formula & space group & system & method & result \\
\hline
Mg26SiSe27 & F-43m & - & HSEsol & net magnetic moment 0.0 μB/atom \\
AcZrO2N & Pc & - & DFT (r2SCAN) & net magnetic moment 0.0 μB/atom \\
CaZn2P2 & P-3m1 & - & DFT (r2SCAN) & formation energy -0.8 eV/atom \\
Ba2AuO3 & Immm & - & r2SCAN+rVV10 & net magnetic moment 0.0 μB/atom \\
Cs2WO(O2)F4 & Cc & - & hybrid DFT (HSE06) & theoretical band gap 4.9 eV \\
Na2NbSbO6 & P21/c & - & DFT (r2SCAN) & theoretical band gap 3.3 eV \\
NaTi2TaN4 & P63/mmc & (0001) surface & DFT (r2SCAN) & surface energy 1.1 J/m2 \\
Lu3TiO6 & R-3 & - & r2SCAN+U & shear modulus 58 GPa; Young's modulus 157 GPa \\